DFT results

We ran HSE on BaZn2P2 (space group I4/mmm) and found that its calculated E<sub>g</sub>^dir is 1.00 eV.
We ran GGA-PBE on Au<sub>2</sub>K<sub>2</sub>TeSe (space group P-62m, #189) and found that its density is 5.78 g/cc, its decomposition energy (negative if stable) is 25 meV per atom, its energy of cohesion is 2.84 eV atom⁻¹ and its DOS at the Fermi level is 0.019 per eV per atom.